compound	symmetry	method	remark	heat of formation [eV per atom]	experiment
Au1 Mg1 Pd1 Y1	F-43m, No. 216	HSE	-	-0.9	-
Ag1 Au3 Pd4	R-3m, No. 166	r2SCAN+rVV10	doubtful: it includes the strain energy of another functional's geometry	-0.1	-
Cu3 Ga1 O6 Y2	C2/m, No. 12	AM05	doubtful: it includes the strain energy of another functional's geometry	-2.0	-
ferruccite (NaBF4)	Cmcm, No. 63	r2SCAN-L	doubtful: it includes the strain energy of another functional's geometry	-3.0	formation enthalpy -1844.7 kJ/mol (298 K)
Ba1 Bi1 O6 P1	P312, No. 149	r²SCAN	-	-1.9	-
Mo1 N1 W1	P2/m, No. 10	r2SCAN+SOC	-	-0.2	-
Ag2 Hg1 S2 Se2 Si1	Fmm2, No. 42	DFT-LDA	-	-0.3	-
Nb1 Ni2	Immm, No. 71	GGA-PBEsol	-	-0.3	-
Co1 Cu1 Sn4	P4/mmm, No. 123	TPSS	doubtful: it includes the strain energy of another functional's geometry	0.0	-
Heusler TiPd2Sn	Fm-3m	r²SCAN	-	-0.6	-
Ag1 Cu1 Mg1 Se4 Si1	I-4, No. 82	GGA-PBEsol	-	-0.5	-
In3 Sr2 Zn1	Cm, No. 8	HSE	doubtful: it includes the strain energy of another functional's geometry	-0.5	-